First-principles data

Calculations on tetragonal thorium oxytelluride in P4/nmm, No. 129 (temperature: 600, bands: hse06, doping: 20) with r2SCAN's bands fitted to HSE06's (with spin-orbit coupling) yield a signed HSE06+SOC energy gap of the underlying bands (negative = overlap) of 0.49 eV.

With r2SCAN's bands fitted to HSE06's (with spin-orbit coupling), we obtain for monoclinic mercurous tungstate in C2/c, No. 15 (temperature: 900, bands: hse06, doping: 19) a signed HSE06+SOC energy gap of the underlying bands (negative = overlap) of 2.76 eV.